Simulation summary

DFT (r2SCAN) run on orthorhombic ScFe2 (space group Imma) finished: formation enthalpy = 0.04 eV per atom
DFT (r2SCAN) run on tetragonal Co2SeCl2 (space group I-4m2) finished: formation enthalpy = -0.69 eV per atom
r2SCAN+U run on ZnNi2Co2O8 (space group Imm2) finished: formation enthalpy = -1.09 eV per atom
r2SCAN+rVV10 run on hexagonal GdI2 (space group P63/mmc) finished: formation enthalpy = -1.53 eV per atom
DFT (r2SCAN) run on tetragonal CoNiBe3 (space group P4/mmm) finished: formation enthalpy = -0.31 eV per atom
DFT (PBE) run on triclinic FeSnTe2 (space group P-1) finished: formation enthalpy = -0.13 eV per atom
DFT (r2SCAN) run on KPd2Pb2 (space group I4/mmm) finished: formation enthalpy = -0.29 eV per atom
r2SCAN+U run on rhombohedral LiCrO2 (space group R3m) finished: formation enthalpy = -2.38 eV per atom
vdW-DF3-opt2 run on NaGaS2 (space group I-42d) finished: formation enthalpy = -0.99 eV per atom
r2SCAN+D4 run on triclinic AsHF6 (space group P-1) finished: formation enthalpy = -2.10 eV per atom
r2SCAN+U+rVV10 run on orthorhombic CsNaMnI4 (space group I222) finished: formation enthalpy = -1.26 eV per atom
hybrid DFT (HSE06) run on tetragonal TlCu(CN)2 (space group P4/mmm) finished: formation enthalpy = 0.32 eV per atom
hybrid DFT (HSE06) run on monoclinic Li2AgF6 (space group C2/m) finished: formation enthalpy = -1.76 eV per atom
DFT (r2SCAN) run on hexagonal LaZnSn (space group P-6m2) finished: formation enthalpy = -0.74 eV per atom
DFT (r2SCAN) run on NaCdF3 (space group Pna21) finished: formation enthalpy = -2.66 eV per atom
DFT (r2SCAN) run on RbNi2O4 (space group P21/m) finished: formation enthalpy = -1.26 eV per atom
HSEsol run on Sr2SiSe4 (space group P21/c) finished: formation enthalpy = -1.56 eV per atom
DFT (r2SCAN) run on tetragonal HfNi3H4 (space group I-42m) finished: formation enthalpy = -0.26 eV per atom
r2SCAN+U run on SrCoGe2O6 (space group P-31m) finished: formation enthalpy = -2.09 eV per atom
DFT (r2SCAN) run on VW8Os (space group I4/mmm) finished: formation enthalpy = -0.02 eV per atom
DFT (r2SCAN) run on orthorhombic Na2NiMnO4 (space group Imma) finished: formation enthalpy = -1.78 eV per atom
r2SCAN+rVV10 run on trigonal Ba2PtTiSe6 (space group P-3m1) finished: formation enthalpy = -1.45 eV per atom
DFT (r2SCAN) run on orthorhombic MgMn2Ge (space group Cmcm) finished: formation enthalpy = -0.10 eV per atom
DFT (r2SCAN) run on tetragonal CaZrAsN (space group P4/nmm) finished: formation enthalpy = -1.58 eV per atom
r2SCAN+U run on rhombohedral CoMnFe2O6 (space group R3) finished: formation enthalpy = -1.68 eV per atom
DFT (PBE) run on tetragonal HgSnAs2 (space group I-42d) finished: formation enthalpy = -0.02 eV per atom
DFT (r2SCAN) run on rhombohedral ScAlCO (space group R-3m) finished: formation enthalpy = -1.92 eV per atom
r2SCAN+rVV10 run on monoclinic Cu3Mo2Cl9 (space group Cm) finished: formation enthalpy = -0.95 eV per atom
DFT (r2SCAN) run on hexagonal UOs3Si2 (space group P6/mmm) finished: formation enthalpy = -0.37 eV per atom
r2SCAN+rVV10 run on monoclinic (Se2S6)(I2) (space group C2/c) finished: formation enthalpy = 0.04 eV per atom
r2SCAN+rVV10 run on h-BN-type MgO finished: formation enthalpy = -2.95 eV per atom [measured: MgO (Fm-3m): formation enthalpy = -3.118 eV/atom]
DFT (r2SCAN) run on orthorhombic Rb2Pb2Ge2O9 (space group Cmcm) finished: formation enthalpy = -1.50 eV per atom